First-principles data

## surface reaction HCHO(ads) → HCO(ads) + H(ads) on Mo(110) precovered with 2.3 ethylcyclopentadienyl groups per nm², slab area 1.75 × 10⁻¹⁴ cm² per cell
harmonic transition-state theory on r2SCAN+rVV10//rev-vdW-DF2 results
remark: the same calculation in rev-vdW-DF2 missed its lab check on clean surfaces' barriers
log10 of the rate constant of the forward reaction in s⁻¹ at 200 °C: 6.6
log10 of the rate constant of the forward reaction in s⁻¹ at 300 °C: 7.8
log10 of the rate constant of the forward reaction in s⁻¹ at 400 °C: 8.6
log10 k_b (s⁻¹ per site, unit coverages) at 300 °C: 3.8

## solid Cr(C7H5N)2 (C7H5N has SMILES N#Cc1ccccc1), molecular solid, space group: P21/c, formula units per primitive cell: 4
r2SCAN+rVV10//rev-vdW-DF2 results
remark: the same calculation in rev-vdW-DF2 missed its lab check on differences between like compounds
static energy of sublimation ΔE_sub, phonons and molecular vibrations excluded: 138.5 kJ mol⁻¹
subl. enthalpy (298 K): 132.8 kJ mol⁻¹

## Ta (tantalum metal) (space group Im-3m), Ta-site Mg impurity at the mixed dislocation (b = 1/2⟨111⟩, character angle 71°), Burgers vector b = 1/2⟨111⟩, ξ = ⟨111⟩, glide on (110), linear defect density of 1 per 8.5 Å
PBEsol results
Mg nearest-neighbour distance at the dislocation core: 2.88 angstrom
Löwdin atomic charge of Mg at the dislocation core: 1.17 e
distance from the dislocation core center to the most stable site: 2.4 angstrom
ΔV/V (Voronoi) of its most favorable site in the clean core: 9.8 %

## substitutional Mn on the Si site at the Si-terminated CoSi2(111)/N-terminated WC-type TaN(0001) coincidence interface, substitutional on Si (3.6 Å from the interface plane, one solute per 0.86 nm²), 7:12 commensurate cells, misorientation 10.9°, TaN strains -2.2% and -2.2%
r2SCAN results
remark: not checked against measurements; an idealized interface, with no sites tried inside the TaN; a lower structure may exist; the clean interface may be only metastable
segregation energy relative to a substitutional site in bulk CoSi2 (negative = favorable segregation): -0.37 eV

## F-decorated V_O near the interface between the (100) face of orthorhombic Hf0.5Zr0.5O2 and amorphous SiO2, 0.6 Å into the a-SiO2 from interface 1
HSE06 results
remark: one site in one model
net magnetic moment (spin only) in charge state -1: 0.00 μ_B
d_min of the F atom (bond to Hf, q = -1): 1.940 angstrom
Q(F) from IAO analysis, charge state -1: -0.51 e

## amorphous InGaZnO4 with 6.9 OH per nm², N atom (bonded to 2 C and Si, and to Ga of the surface) of intact adsorbed SiH2(NEt2)2, coverage 0.43 per nm²
r2SCAN ΔSCF on r2SCAN+rVV10 geometries results
remark: its lab check passed, but had no case like this; one small patch, and a learned potential made the glass; the surface is metastable, as it has a lower form; at best metastable, as a reacted form is lower; a bond of the surface opens
N 1s core ionization energy (relative to the vacuum level of the surface with no adsorbate, calibrated using one experimental peak): 403.55 eV

## amorphous InGaZnO_x (In/Ga/Zn molar ratio 1/3/6), Zn atom (neighbours O at 1.86 and 1.86 Å; H at 1.58 Å; nearest metal Zn at 2.99 Å; 1.58 Å from the defect) at an O vacancy holding one H (charge +1; as H on metal; the missing O was bonded to 1 Ga and 3 Zn; nearest metals Zn at 1.7 Å, Zn at 2.1 Å, Ga at 2.7 Å, Zn at 2.7 Å and Ga at 3.5 Å)
r2SCAN results
remark: such values missed their lab check; a learned potential made the glass
C_Q (e²qQ/h) of ⁶⁷Zn: 58.2 MHz
electric field gradient asymmetry parameter: 0.14

## amorphous In-Ga-Zn oxide (In:Ga:Zn = 2:1:2), H atom (neighbours Zn at 1.70 Å (which has 3 O), Zn at 1.75 Å (3 O); nearest O at 2.68 and 3.06 Å) at an O vacancy holding one H (charge +1; as H on metal; the missing O was bonded to 1 In and 3 Zn; nearest metals Zn at 1.9 Å, Zn at 2.3 Å, Zn at 2.5 Å, In at 2.8 Å and Zn at 3.8 Å)
HSE06 on r2SCAN geometries results
remark: such values missed their lab check, which had only other elements; a learned potential made the glass
²H quadrupole coupling constant C_Q: -0.038 MHz
electric field gradient asymmetry parameter: 0.48

## metathesis reaction TiHF3 + AlH3 → TiH2F2 + AlH2F in the gas phase
ωB97X-D3(BJ) results
length of the newly formed Ti–H bond in the first product: 1.68 angstrom
Mayer bond index for the Ti-H bond formed in the first product: 0.97
Hirshfeld charge of Ti in the first product: 0.68 e
r(Al–F) for the bond formed in the second product: 1.66 angstrom
BO_Mayer(Al–F) of the new bond in product 2: 1.08
net charge on Al in the second product from Hirshfeld population analysis: 0.61 e

## a free-standing (100) film of 6 cation layers cut from polar orthorhombic (Pca21) HfO2, polar axis c, 1×2 cell, bare, doped with 1 Ba for Hf and 1 O vacancy per 51 Å² cell, dopants in the second cation layer
r2SCAN+rVV10 results
remark: not checked against measurements; includes a lasting rearrangement of the host
mean change on doping in the bond vectors of cation layer 1, counted from the face near the dopants: 0.65 angstrom
mean change on doping in the bond vectors of cation layer 2, counted from the face near the dopants: 0.63 angstrom
mean change on doping in the bond vectors of cation layer 3, counted from the face near the dopants: 0.17 angstrom
mean change on doping in the bond vectors of cation layer 4, counted from the face near the dopants: 0.04 angstrom
mean change on doping in the bond vectors of cation layer 5, counted from the face near the dopants: 0.02 angstrom
mean change on doping in the bond vectors of cation layer 6, counted from the face near the dopants: 0.01 angstrom

## H loss from adsorbed (CH3)3CNH2 to give CH3C(CH2)(CH3)NH2* and H* on Ru(0001) after preadsorption of 1.9 C5H5 per nm², slab area 1.59 × 10⁻¹⁴ cm² per cell
r2SCAN+rVV10//rev-vdW-DF2 results
remark: the same calculation in rev-vdW-DF2 missed its lab check on clean surfaces' barriers; the clean surface's cell may differ in width
change in apparent activation energy relative to the clean surface, both measured from the gas phase: 0.49 eV

## In-Zn-O in the amorphous phase (In:Zn at. ratio 1:5), Zn atom (bonded to 5 O; 3.96 Å from the defect) at an O vacancy (charge +2; the missing O was bonded to 4 Zn; nearest metals Zn at 1.9 Å, Zn at 2.0 Å, Zn at 2.1 Å, Zn at 2.9 Å and Zn at 3.3 Å)
LAK on r2SCAN geometries results
remark: such values missed their lab check; a learned potential made the glass
C_Q (e²qQ/h) of ⁶⁷Zn: 14.2 MHz